Task: estimate the DFT-HSE06 result for Re at the Ge position (Re_Ge) in Ge2N2O in Cmc21 (25% Re).
Answer: lattice volume change on a per-atom basis 2.037 %

Q: What does DFT-r2SCAN give for Ag2InAsSe4 in Aem2?
A: The average volume per atom is 27.4 Å³ per atom.

Q: What does DFT-HSE06 give for a neutral In-on-Ga antisite (site 1 of 3) in In4Ga3N7 in R3m (42-atom cell)?
A: The calculated widest gap in the density of states around EF is 0.998 eV and the calculated energy gap between occupied and unoccupied states is 0.998 eV.

Task: estimate the MS2 result for Sc8P3Te3S in R-3m.
Answer: density of states N(E) averaged over approximately EF ± 0.4 eV 0.480 states/eV per atom